Q: What does r²SCAN give for In on Ta's site in rock-salt TaC (space group Fm-3m) (remark: not checked against measurements)?
A: The triply degenerate eigenvalue of the elastic dipole tensor (> 0 for dilatation of the crystal) is 8.9 eV.

Q: What does r2SCAN+rVV10 give for In-substituted polar orthorhombic HfO2 with In on 6.25% of cation sites and 1.56% of the O sites vacant to compensate it (stress-free, one quasi-random Hf30In2O63 cell, uniform polarization reversal with the polar and spacer layers swapping roles) (remark: this method missed its lab check; another path to the same state is lower; real films switch at far lower fields)?
A: The homogeneous-switching coercive field from the path's steepest slope, forward is 17.3 MV/cm and the intrinsic coercive field from the maximum slope of the switching path, backward is 17.2 MV/cm.

Q: What does PBEsol give for polar orthorhombic (Pca21) ZrO2 with Ge on 3.12% of the cation sites and Ti on 3.12% of the cation sites (stress-free, one quasi-random Zr30GeTiO64 cell, single domain, axis 1 the long one and 3 along the polarization as counted from fluorite) (remark: not checked against measurements)?
A: The piezoelectric coefficient d33 is -2.8 pm/V, the piezoelectric coefficient d31 is -6.5 pm/V, the piezoelectric coefficient d32 is -3.5 pm/V, the piezoelectric coefficient d15 is -7.0 pm/V, the piezoelectric coefficient d24 is 12.0 pm/V and the film piezoelectric modulus d33,f under substrate clamping, along c is -5.49 pm/V.

Q: What does rev-vdW-DF2 give for the reaction N2H4* → 2 NH2* on Ru(0001) precovered with 2.5 acac per nm² (1.59 nm² cell, acac: acetylacetonate) (remark: not checked against measurements)?
A: The reaction energy with each species adsorbed separately is -1.03 eV.

Q: What does a collision-limit estimate on CCSD(T)//PBE0-D3(BJ) give for the gas-phase reaction Rh(C5Me5)(CO)2 → Rh(C5Me5)(CO) + CO (remark: not checked against measurements; a ground state's spin is unsure)?
A: The log10 of an upper bound on the high-pressure rate constant in s⁻¹ at 200 °C is -6.2, the log10 of an upper bound on the high-pressure rate constant in s⁻¹ at 300 °C is -1.9 and the log10 of an upper bound on the high-pressure rate constant in s⁻¹ at 400 °C is 1.0.

Task: estimate the RPBE ΔSCF on r2SCAN+rVV10 geometries result for a C atom (bonded to 3 H and C; C-C 1.53 Å) of intact adsorbed GaEt3 on Mo(110)-(2×1) with 0.5 ML of O in threefold hollow sites (coverage 0.89 per nm²) (remark: its lab check passed, but had no case like this; at best metastable, as a reacted form is lower).
Answer: C 1s XPS peak position on a Fermi-referenced binding-energy scale calibrated with one measured line 284.05 eV

Task: estimate the PBE0-D3(BJ) result for the gas-phase reaction Zr(iPr)4 → Zr(iPr)3 + iPr.
Answer: Zr-C bond distance to the departing ligand in the reactant complex 2.233 Å, total Wiberg-Mayer bond order to the dissociating ligand 0.81, relaxed force constant of the cleaved bond, before cleavage 171 N/m, Q_Bader(L), L = leaving ligand, reactant geometry -0.54 e and electronic dissociation energy to unrelaxed fragments 322 kJ/mol

Task: estimate the CCSD(T)//ωB97X-D3(BJ) result for the gas-phase dissociative electron attachment e⁻ + PH2(iPr) → PH(iPr) + H⁻ (remark: not checked against measurements).
Answer: thermodynamic threshold energy at 0 K 2.72 eV

Q: What does r²SCAN give for an O atom (bonded to 2 Ga and 1 Zn at 1.87 to 2.01 Å) in a-InGaZnO (In:Ga:Zn = 1:3:2) (defect-free, quenched sample 2) (remark: such values missed their lab check; a learned potential made the glass)?
A: The electric quadrupole coupling constant C_Q of the O-17 nucleus is 5.60 MHz and the asymmetry parameter η of the electric field gradient tensor is 0.69.

Q: What does HSE06-D3(BJ)//r2SCAN+rVV10 give for the ligand transfer F* + SiHCl(CH3)2 → Cl* + SiHF(CH3)2, which hands Cl to a top Al atom (originally bonded to 4 F and 2 O) on amorphous AlOF (1.39 nm² cell) (remark: not checked against measurements; one site of one small amorphous model; the starting site has a lower form)?
A: The adsorption energy of the unreacted molecule (negative = exothermic) is -0.86 eV, the reaction energy at infinite separation of both reactants and products is -0.11 eV, the reaction energy to the adsorbed products, referenced to the separated reactants, excluding desorption is -1.27 eV and the desorption energy of the product molecule is 1.16 eV.

Q: What does r2SCAN with semicore states give for an In atom (bonded to 5 O at 2.07 to 2.22 Å) (the higher in coupling of 2 such) in a-InGaZnO (In:Ga:Zn = 3:1:1) (defect-free, quenched sample 2) (remark: such values missed their lab check, which had only other elements; a learned potential made the glass)?
A: The quadrupole coupling constant C_Q of ¹¹⁵In is 236 MHz.

Task: estimate the detailed balance with unit sticking on r2SCAN+rVV10//rev-vdW-DF2 result for Hf(N(CH3)2)4 adspecies on the (100) surface of Hf/N-terminated HfN (remark: the same calculation in rev-vdW-DF2 missed its lab check on binding energies; the program warned about an electronic state).
Answer: log10(k_des/s⁻¹) at 200 °C -16.8, log10(k_des/s⁻¹) at 300 °C -9.8 and log10(k_des/s⁻¹) at 400 °C -5.0

Task: estimate the PBEsol on HSE06 geometries result for C on N's site next to a vacancy of Al in wurtzite AlN (space group P63mc) (charge -1, spin 1/2, about Cs symmetry) (remark: this charge is never the stable one).
Answer: total spin population on the Al atoms 0.02 electrons, total spin population on the C atoms 0.01 electrons and total spin population on the N atoms 0.96 electrons

Task: estimate the r²SCAN result for the point defect Pb_Si in beta-Si3N4 (charge -2) (remark: such values missed their lab check).
Answer: Si 2p XPS binding energy shift from the pristine host (initial-state approximation, one atom 3.7 Å away from the defect center) -1.86 eV and Si 2p XPS binding energy shift from the pristine host (initial-state approximation, one atom 3.9 Å away from the defect center) -1.88 eV

Task: estimate the scalar-relativistic r2SCAN result for a free pair of neutral carbon and platinum atoms (lowest electronic state found, spin-unrestricted).
Answer: mean-square total spin ⟨S²⟩ at a distance of 1.1 Å 0.00, mean-square total spin ⟨S²⟩ at a distance of 1.2 Å 0.00, mean-square total spin ⟨S²⟩ at a distance of 1.3 Å 0.00, mean-square total spin ⟨S²⟩ at a distance of 1.4 Å 0.00 and mean-square total spin ⟨S²⟩ at a distance of 1.5 Å 0.00

Q: What does r²SCAN give for polar orthorhombic (Pca21) Hf0.25Zr0.75O2 with uncompensated vacancies on 1.56% of the O sites (stress-free, one quasi-random Zr24Hf8O63 cell) (remark: not checked against measurements)?
A: The a-axis lattice parameter is 5.274 Å, the lattice parameter b is 5.062 Å and the lattice parameter c is 5.080 Å.

Task: estimate the RPBE//rev-vdW-DF2 result for the reaction Cu(dmap)2* → Cu(dmap)* + dmap* on Al-terminated θ-CuAl2(001) precovered with 1.1 dmap per nm² (1.83 nm² cell, dmap: 1-dimethylamino-2-propoxide) (remark: the surface itself rearranges).
Answer: reaction barrier measured from the adsorbed reactant 0.16 eV and apparent activation energy relative to the gas-phase reactant -1.56 eV

Q: What does a collision-limit estimate on PBE0-D3(BJ) give for the gas-phase reaction SnCl3(SMe) → SnCl3 + SMe (remark: not checked against measurements)?
A: The log10 of an upper bound on the high-pressure rate constant in s⁻¹ at 200 °C is -10.1, the log10 of an upper bound on the high-pressure rate constant in s⁻¹ at 300 °C is -5.1 and the log10 of an upper bound on the high-pressure rate constant in s⁻¹ at 400 °C is -1.6.

Task: estimate the scalar-relativistic MP2 result for a free pair of neutral helium and silicon atoms (lowest electronic state found, relative to the separate atoms) (remark: not checked against measurements).
Answer: E_int at R = 2 Å 0.290 eV, E_int at R = 2.2 Å 0.144 eV, E_int at R = 2.4 Å 0.064 eV and E_int at R = 2.6 Å 0.023 eV

Q: What does RPBE//r2SCAN+rVV10 give for the reaction OH* + aniline → NHPh* + H2O (surface group's replacement) on hydroxylated α-Al2O3(0001), with 15.3 bridging OH per nm² (1.37 nm² cell) (remark: not checked against measurements)?
A: The precursor-state adsorption energy before reaction (negative = bound) is 0.18 eV and the reaction energy at the most stable site found, from separated reactants to separated products is 1.44 eV.

Q: What does DLPNO-CCSD(T)/CBS//B3LYP-D4 plus ωB97M-V/SMD solvation give for the aqueous cleavage of the Si-O bond of Si(OH)3-OCH3 (a cluster model of deposited SiO2) by water (3 further explicit waters, in pure water, associative path) (remark: this method missed its lab check)?
A: The G_rel of the product complex (25 °C, reference: infinitely separated reactants) is 10.6 kJ/mol.

Task: estimate the ωB97M-V//ωB97X-D3(BJ) result for the gas-phase abstraction TaBr5 + SiH3 → TaBr4 + SiH3Br (remark: this method missed its lab check on transition metals' reaction enthalpies; strong spin-orbit coupling is left out).
Answer: molar reaction enthalpy ΔrH at T = 298 K -135.8 kJ/mol, Gibbs free energy of reaction at 100 °C and 1 bar -141.8 kJ/mol, Gibbs free energy of reaction at 200 °C and 1 bar -143.0 kJ/mol, Gibbs free energy of reaction at 300 °C and 1 bar -144.1 kJ/mol and Gibbs free energy of reaction at 400 °C and 1 bar -145.2 kJ/mol

Task: estimate the HSE06 result for the V_O-V_O associate in monoclinic ZrO2 (space group #14) (charge +1, spin 1/2, on the O site with 4 Zr at a mean 2.21 Å and the O site with 3 Zr at a mean 2.09 Å, about C1 symmetry, nucleus: Zr with 5 O at 2.03 to 2.23 Å, 3.47 Å from the atom with the most spin).
Answer: N↑ − N↓ in the atom's Voronoi cell 0.213 electrons, PAW-sphere s spin population of the atom 0.013 electrons, net p-electron spin within the atom's projector augmented-wave sphere 0.005 electrons, d-orbital spin population in the atom's PAW sphere 0.085 electrons and f component of the site's PAW-sphere spin magnetisation 0.001 electrons

Q: What does PBEsol give for GaN:Sc (25 cat%), layered hexagonal structure with the layers fixed flat (clamped to the wurtzite phase's (0001) plane at +2% biaxial strain, one quasi-random Ga36Sc12N48 cell) (remark: not checked against measurements)?
A: The a-axis lattice parameter is 3.334 Å and the lattice parameter c is 4.727 Å.